Computed values

| Formula | Symmetry | Functional | Result |
|---|---|---|---|
| AlAuLa2 | P4/mmm, no. 123 | r²SCAN | distance between the nearest lanthanum and gold atoms 3.26 Å; distance between the nearest lanthanum and aluminum atoms 3.32 Å |
| Fe2K2O5Rb4 | C2/m, no. 12 | r²SCAN+U | distance between the nearest iron and oxygen atoms 1.86 Å; distance between the nearest potassium and oxygen atoms 2.62 Å; distance between the nearest rubidium and oxygen atoms 2.82 Å |
| Ca2MgO6Pt | C2/m, no. 12 | r²SCAN | distance between the nearest platinum and oxygen atoms 1.94 Å; distance between the nearest magnesium and oxygen atoms 2.03 Å; distance between the nearest calcium and oxygen atoms 2.31 Å |
| SrMg2H6 | P4/mmm | r²SCAN | distance between the nearest magnesium and hydrogen atoms 1.80 Å; distance between the nearest strontium and hydrogen atoms 2.55 Å |
| CrVW2 | P4/mmm, no. 123 | r²SCAN | distance between the nearest tungsten and chromium atoms 2.62 Å; distance between the nearest vanadium and tungsten atoms 2.65 Å |
| CrMnGa | I4mm | r²SCAN | distance between the nearest chromium and manganese atoms 2.62 Å; distance between the nearest manganese and gallium atoms 2.66 Å |
| PmYNb2O8 | I-4 | r²SCAN | distance between the nearest niobium and oxygen atoms 1.87 Å; distance between the nearest yttrium and oxygen atoms 2.36 Å; distance between the nearest promethium and oxygen atoms 2.41 Å |
| Ba6ClI3Sb2 | C2/m, no. 12 | r²SCAN+rVV10 | distance between the nearest barium and chlorine atoms 3.27 Å; distance between the nearest barium and antimony atoms 3.30 Å; distance between the nearest barium and iodine atoms 3.57 Å |
| Mg2Ag3In | C2/c | r²SCAN | distance between the nearest magnesium and silver atoms 2.83 Å; distance between the nearest silver and indium atoms 2.86 Å |
| PdSbS | Pca21 | r²SCAN | distance between the nearest antimony and sulfur atoms 2.48 Å; distance between the nearest palladium and sulfur atoms 2.51 Å |
| CdGaIO6 | P-31c, no. 163 | r²SCAN | distance between the nearest iodine and oxygen atoms 1.89 Å; distance between the nearest gallium and oxygen atoms 1.98 Å; distance between the nearest cadmium and oxygen atoms 2.32 Å |
| La2RuZn2 | C2/m, no. 12 | r²SCAN | distance between the nearest ruthenium and zinc atoms 2.63 Å; distance between the nearest lanthanum and ruthenium atoms 2.83 Å |